Simulation summary

According to vdW-DF-C09, rhombohedral Ti3Nb3Pt2 (R32, no. 155) (remark: doubtful: it includes the strain energy of another functional's geometry) has a formation energy of -0.6 eV per atom.

At the DFT-PBEsol level, Ni3Ge4 (C2/m) shows a formation energy of -0.3 eV per atom.

At the PET-OMat-S (machine-learned potential) level, rhombohedral Ba6IrPt (R-3, no. 148) shows a formation energy of -0.3 eV per atom.

At the PET-MAD-S 1.6+D3(BJ) (machine-learned potential) level, monoclinic Hf3SnSe8 (P2/m, no. 10) shows a formation energy of -1.2 eV per atom.